First-principles data

Within r2SCAN+rVV10, melt-quenched amorphous Ta19.8Pb10.6Al3.8O65.8 (remark: a learned potential made the glass; this method failed its lab check; its conductivities tend to be low) is found to have a thermal conductivity at 600 K from Allen-Feldman theory of 0.618 W/m·K.
Within r2SCAN+rVV10, melt-quenched amorphous Si30.9Ca10.6Ba2.6O17.9N38 (remark: a learned potential made the glass; this method failed its lab check; its conductivities tend to be low) is found to have a thermal conductivity at 600 K from Allen-Feldman theory of 1.16 W/m·K.
Within r2SCAN+rVV10, melt-quenched amorphous Sn24.4W4.2In3.9O67.4 (remark: a learned potential made the glass; this method failed its lab check; its conductivities tend to be low) is found to have a thermal conductivity at 600 K from Allen-Feldman theory of 0.849 W/m·K.
amorphous Sb37Ge27Te36 was studied in r2SCAN+rVV10 (remark: a learned potential made the glass; this method failed its lab check; its conductivities tend to be low), where its thermal conductivity at 100 K from Allen-Feldman theory equals 0.148 W/m·K, its thermal conductivity at 150 K from Allen-Feldman theory equals 0.154 W/m·K, its thermal conductivity at 200 K from Allen-Feldman theory equals 0.157 W/m·K, its thermal conductivity at 250 K from Allen-Feldman theory equals 0.158 W/m·K, its thermal conductivity at 400 K from Allen-Feldman theory equals 0.159 W/m·K and its thermal conductivity at 500 K from Allen-Feldman theory equals 0.159 W/m·K.
amorphous Zn66W18Mg9Ga7 oxide was studied in r2SCAN+rVV10 (remark: a learned potential made the glass; this method failed its lab check; its conductivities tend to be low), where its thermal conductivity at 100 K from Allen-Feldman theory equals 0.397 W/m·K, its thermal conductivity at 150 K from Allen-Feldman theory equals 0.507 W/m·K, its thermal conductivity at 200 K from Allen-Feldman theory equals 0.579 W/m·K, its thermal conductivity at 250 K from Allen-Feldman theory equals 0.628 W/m·K, its thermal conductivity at 400 K from Allen-Feldman theory equals 0.705 W/m·K and its thermal conductivity at 500 K from Allen-Feldman theory equals 0.729 W/m·K.
Within r2SCAN+rVV10, amorphous La67Mg23Hf10 oxide (remark: a learned potential made the glass; this method failed its lab check; its conductivities tend to be low) is found to have a thermal conductivity at 100 K from Allen-Feldman theory of 0.427 W/m·K, a thermal conductivity at 150 K from Allen-Feldman theory of 0.572 W/m·K, a thermal conductivity at 200 K from Allen-Feldman theory of 0.669 W/m·K, a thermal conductivity at 250 K from Allen-Feldman theory of 0.733 W/m·K, a thermal conductivity at 400 K from Allen-Feldman theory of 0.826 W/m·K and a thermal conductivity at 500 K from Allen-Feldman theory of 0.852 W/m·K.
Within r2SCAN+rVV10, melt-quenched amorphous Si28.3Ba15.3O25.4N31 (remark: a learned potential made the glass; this method failed its lab check; its conductivities tend to be low) is found to have a thermal conductivity at 100 K from Allen-Feldman theory of 0.289 W/m·K, a thermal conductivity at 150 K from Allen-Feldman theory of 0.398 W/m·K, a thermal conductivity at 200 K from Allen-Feldman theory of 0.479 W/m·K, a thermal conductivity at 250 K from Allen-Feldman theory of 0.538 W/m·K, a thermal conductivity at 400 K from Allen-Feldman theory of 0.643 W/m·K and a thermal conductivity at 500 K from Allen-Feldman theory of 0.680 W/m·K.
melt-quenched amorphous Al15.5Sn12.7Zn11.5O60.2 was studied in r2SCAN+rVV10 (remark: a learned potential made the glass; this method failed its lab check; its conductivities tend to be low), where its thermal conductivity at 100 K from Allen-Feldman theory equals 0.413 W/m·K, its thermal conductivity at 150 K from Allen-Feldman theory equals 0.575 W/m·K, its thermal conductivity at 200 K from Allen-Feldman theory equals 0.693 W/m·K, its thermal conductivity at 250 K from Allen-Feldman theory equals 0.779 W/m·K, its thermal conductivity at 400 K from Allen-Feldman theory equals 0.918 W/m·K and its thermal conductivity at 500 K from Allen-Feldman theory equals 0.961 W/m·K.
melt-quenched amorphous GeSbSeS (atomic ratio Ge:Sb:Se:S = 22:20:19:39) was studied in r2SCAN+rVV10 (remark: a learned potential made the glass; this method failed its lab check; its conductivities tend to be low), where its thermal conductivity at 100 K from Allen-Feldman theory equals 0.154 W/m·K, its thermal conductivity at 150 K from Allen-Feldman theory equals 0.167 W/m·K, its thermal conductivity at 200 K from Allen-Feldman theory equals 0.174 W/m·K, its thermal conductivity at 250 K from Allen-Feldman theory equals 0.177 W/m·K, its thermal conductivity at 400 K from Allen-Feldman theory equals 0.182 W/m·K and its thermal conductivity at 500 K from Allen-Feldman theory equals 0.183 W/m·K.
melt-quenched amorphous Zn32In14.4O53.6 was studied in r2SCAN+rVV10 (remark: a learned potential made the glass; this method failed its lab check; its conductivities tend to be low), where its thermal conductivity at 600 K from Allen-Feldman theory equals 0.893 W/m·K.
melt-quenched amorphous Hf20.8Zr11.1La1.7O66.4 was studied in r2SCAN+rVV10 (remark: a learned potential made the glass; this method failed its lab check; its conductivities tend to be low), where its thermal conductivity at 600 K from Allen-Feldman theory equals 1.05 W/m·K.
melt-quenched amorphous BC:H (25 at.% B, 48 at.% C and 27 at.% H, mass density 2.007 g cm⁻³) was studied in r2SCAN+rVV10 (remark: a learned potential made the glass; this method failed its lab check; its conductivities tend to be low), where its thermal conductivity at 600 K from Allen-Feldman theory equals 1.78 W/m·K.